Simulation summary

When ordered LaAl1.5Ga0.5 in Pmm2 (same cell size and shape as La2Al3Si) is calculated with r²SCAN, the λe-ph is 0.478 and the mean free path of electrons at room temperature is 5.060 nm. We ran r²SCAN on ZrNbTi2N4 in Pmm2 and found that its λe-ph is 0.605 and its mean free path of electrons at room temperature is 3.890 nm. We ran r²SCAN on CaAu2 in Imma and found that its λe-ph is 0.324 and its mean free path of electrons at room temperature is 12.80 nm. When MgScRuCu in F-43m is calculated with r²SCAN, the λe-ph is 0.111 and the mean free path of electrons at room temperature is 20.73 nm. We ran r²SCAN on Ti2W2C3 in Imm2 and found that its λe-ph is 0.572 and its mean free path of electrons at room temperature is 3.756 nm. We ran r²SCAN on ordered Ba0.5Sr0.25Ca0.25 in F-43m (remark: doubtful) and found that its λe-ph is 0.189 and its mean free path of electrons at room temperature is 10.17 nm. We ran GGA-PBEsol on TiAl2 in Cmcm and found that its λe-ph is 0.426 and its mean free path of electrons at room temperature is 4.734 nm. When Pt (+1% biaxial (110) strain at constant perpendicular cell length) is calculated with r²SCAN, the λe-ph is 0.757 and the mean free path of electrons at room temperature is 4.573 nm. In experiments on unstrained Pt (Fm-3m), the electron–phonon coupling constant is 0.6 (empirical, from tunnelling, Tc and specific heat).